Simulation summary

surface reaction BH2Cl_ads → BH2_ads + Cl_ads on single-crystal Ru(0001) by rev-vdW-DF2 (remark: this method missed its lab check) => activation energy from the adsorbed reactant 0.31 eV, transition-state energy relative to the gas-phase reactant -2.33 eV
the reaction MoCl* → Mo* + Cl* on Mo(110) by rev-vdW-DF2 (remark: this method missed its lab check) => activation energy from the adsorbed reactant 0.09 eV